First-principles data

r²SCAN+SOC gives the Ra2Sn(111) surface [Fm-3m] (d_slab = 19.6 Å) an E_vac − E_CBM of 1.88 eV.
HSE03 predicts that the RbNbAsO5Cl(100) surface [P4/nmm] (d_slab = 6.7 Å) (remark: doubtful: it includes the strain energy of another functional's geometry) has a γ_surf of 0.35 J/m^2.
DFT-r2SCAN predicts that Ge replacing P (site 1 of 2) in α-P3N5 [C2/c] (1 out of 12) has an a of 8.173 Å, a lattice parameter b of 5.876 Å, a lattice constant c of 9.283 Å, a mean dopant–neighbour distance over the 4 closest atoms of 1.784 Å and a per-atom volume change ΔV/V0 of 2.095 %.
HSEsol gives the Ca2Rh(111) surface [Fm-3m] (d_slab = 3.9 Å) a DOS within ~0.2 eV of EF of 0.621 states/eV per atom.
r²SCAN-L gives In substituting for Zn (4-fold site) in Y2AgZn3Ga4 [P-4m2] (1 in 12) a DOS within ~0.4 eV of EF of 0.329 states/eV per atom.
HSE12 gives the (010) surface of PbCd2Se3 [C2/c] (18.5 Å film) a theoretical min. direct gap of 1.496 eV.
MS1 gives the ordered Rb0.5Na0.5PbAs(11-20) surface [P3m1] (d_slab = 10.7 Å) an E_vac − E_CBM of 2.96 eV.
DFT-r2SCAN predicts that Ni4Au3Al [Fmmm] has an a of 5.537 Å, a lattice parameter b of 5.541 Å, a lattice constant c of 13.96 Å, a density of 13.22 g/cm3, an average nearest-neighbour interatomic distance of 2.598 Å and an average distance between Ni and its 12 nearest neighbours of 2.672 Å.
r²SCAN-L predicts that Hf2Cu2Ga [P4/mbm] has a DOS within ~0.4 eV of EF of 0.589 states/eV per atom.
HSEsol predicts that the PdAsO4(110) surface [I41md] (d_slab = 6.9 Å) has a theoretical bandgap of 0.00 eV.
DFT-r2SCAN gives the (010) surface of TaNb2W2Mo [Amm2] (4.5 Å film) a γ_surf of 2.86 J/m^2.
DFT-PBEsol gives the (101) surface of CrPt [P4/mmm] (6.5 Å film) (remark: not the ground state; doubtful) a DOS within ~0.2 eV of EF of 1.205 states/eV per atom, a spin polarization ratio near the Fermi energy of 8.28 % and a largest local magnetic moment (spin contribution) of 2.433 μ_B.